Computed values

amorphous In-Ga-Zn oxide (In:Ga:Zn = 4:1:1), In atom (bonded to 6 O; 3.04 Å from the defect) at interstitial H (charge -1; as H on metal; nearest metals Zn at 1.6 Å, In at 1.8 Å, In at 3.0 Å, Ga at 3.2 Å and In at 3.2 Å)
functional: LAK on r²SCAN geometries
remark: such values missed their lab check, which had only other elements; a learned potential made the glass; usually not the lowest form at this charge
¹¹⁵In quadrupolar coupling constant C_Q: 108 MHz

amorphous-phase In2O3, In atom (neighbours O at 2.11, 2.13, 2.16 and 2.22 Å; H at 1.83 Å; nearest metal In at 3.19 Å; 1.83 Å from the defect) at interstitial H (charge -1; as H on metal; nearest metals In at 1.8 Å, In at 2.2 Å, In at 2.8 Å, In at 3.4 Å and In at 3.5 Å)
functional: HSE06 on r²SCAN geometries
remark: such values missed their lab check, which had only other elements; a learned potential made the glass; usually not the lowest form at this charge
¹¹⁵In quadrupolar coupling constant C_Q: -131 MHz
EFG asymmetry parameter η: 0.51

InGaZnO4 in a low-density amorphous state at 5.24 g/cm³, In atom (bonded to 4 O and 1 H; to 5 O without the defect; 2.09 Å from the defect) at interstitial H (charge -1; as H on metal; nearest metals In at 1.9 Å, In at 2.1 Å, Ga at 3.1 Å, Ga at 3.1 Å and Zn at 3.4 Å)
functional: LAK on r²SCAN geometries
remark: such values missed their lab check, which had only other elements; a learned potential made the glass; usually not the lowest form at this charge
¹¹⁵In quadrupolar coupling constant C_Q: -223 MHz

amorphous In-Ga-Zn oxide (In:Ga:Zn = 3:1:2), In atom (bonded to 6 O at 2.12 to 2.27 Å), defect-free, quenched sample 7
functional: r²SCAN with semicore states
remark: such values missed their lab check, which had only other elements; a learned potential made the glass; the sign means little, as η is near 1
¹¹⁵In quadrupolar coupling constant C_Q: -132 MHz

amorphous In-Ga-Zn oxide (In:Ga:Zn = 5:1:3), In atom (bonded to 6 O at 2.18 to 2.31 Å), defect-free, quenched sample 3
functional: r²SCAN with semicore states
remark: such values missed their lab check, which had only other elements; a learned potential made the glass
¹¹⁵In quadrupolar coupling constant C_Q: -95 MHz

amorphous ternary oxide containing indium and zinc in a mole ratio of 1 to 3, In atom (bonded to 5 O; 3.83 Å from the defect) at interstitial H (charge -1; as H on metal; nearest metals Zn at 1.8 Å, Zn at 1.9 Å, In at 2.1 Å, Zn at 2.9 Å and Zn at 3.0 Å)
functional: LAK on r²SCAN geometries
remark: such values missed their lab check, which had only other elements; a learned potential made the glass; usually not the lowest form at this charge
¹¹⁵In quadrupolar coupling constant C_Q: 67 MHz

In-Ga-Zn oxide (amorphous, 3:1:1 metal atomic ratio), In atom (bonded to 5 O at 2.10 to 2.20 Å), quenched structure 3, no defects
functional: r²SCAN with semicore states
remark: such values missed their lab check, which had only other elements; a learned potential made the glass
¹¹⁵In quadrupolar coupling constant C_Q: 371 MHz

amorphous In-Ga-Zn oxide (In:Ga:Zn = 4:2:3), In atom (bonded to 5 O; 1.92 Å from the defect) at an O vacancy (charge 0; the missing O was bonded to 2 In and 1 Ga; nearest metals Ga at 1.6 Å, In at 1.8 Å, In at 1.9 Å, In at 3.1 Å and Ga at 3.3 Å)
functional: DFT (r2SCAN)
remark: such values missed their lab check, which had only other elements; a learned potential made the glass
¹¹⁵In quadrupolar coupling constant C_Q: -131 MHz
EFG asymmetry parameter η: 0.26

amorphous In-Ga-Zn oxide (In:Ga:Zn = 1:3:6), In atom (bonded to 5 O; 3.12 Å from the defect) at an O vacancy holding two H (charge 0; as two H on metals; the missing O was bonded to 1 In, 1 Ga and 1 Zn; nearest metals Ga at 2.2 Å, Zn at 2.2 Å, In at 2.3 Å, Zn at 3.3 Å and Zn at 3.5 Å)
functional: LAK on r²SCAN geometries
remark: such values missed their lab check, which had only other elements; a learned potential made the glass
¹¹⁵In quadrupolar coupling constant C_Q: 271 MHz

In-Ga-Zn oxide (amorphous, 10:1:1 metal atomic ratio), In atom (bonded to 5 O; 3.18 Å from the defect) at an O vacancy (charge 0; the missing O was bonded to 3 In; nearest metals In at 1.8 Å, In at 1.8 Å, In at 3.0 Å, In at 3.2 Å and In at 3.5 Å)
functional: DFT (r2SCAN)
remark: such values missed their lab check, which had only other elements; a learned potential made the glass
¹¹⁵In quadrupolar coupling constant C_Q: 173 MHz
EFG asymmetry parameter η: 0.67

amorphous In-Ga-Zn oxide (In:Ga:Zn = 2:3:1), In atom (bonded to 5 O; 3.29 Å from the defect) at an O vacancy (charge +2; the missing O was bonded to 1 In, 1 Ga and 1 Zn; nearest metals In at 2.8 Å, Zn at 2.9 Å, Ga at 3.1 Å, In at 3.3 Å and Ga at 3.5 Å)
functional: LAK on r²SCAN geometries
remark: such values missed their lab check, which had only other elements; a learned potential made the glass; includes a lasting rearrangement of the glass; the sign means little, as η is near 1
¹¹⁵In quadrupolar coupling constant C_Q: -159 MHz

amorphous ternary oxide containing indium and zinc in a mole ratio of 1 to 1, In atom (bonded to 6 O at 2.06 to 2.38 Å), quenched structure 1, no defects
functional: HSE06 on r²SCAN geometries
remark: such values missed their lab check, which had only other elements; a learned potential made the glass; the sign means little, as η is near 1
¹¹⁵In quadrupolar coupling constant C_Q: -74 MHz

amorphous In-Ga-Zn oxide (In:Ga:Zn = 1:1:4), In atom (bonded to 5 O; 3.77 Å from the defect) at an O vacancy (charge +2; the missing O was bonded to 1 In, 1 Ga and 1 Zn; nearest metals Ga at 1.9 Å, In at 2.1 Å, Zn at 2.3 Å, Zn at 3.2 Å and Zn at 3.3 Å)
functional: HSE06 on r²SCAN geometries
remark: such values missed their lab check, which had only other elements; a learned potential made the glass; includes a lasting rearrangement of the glass
¹¹⁵In quadrupolar coupling constant C_Q: 211 MHz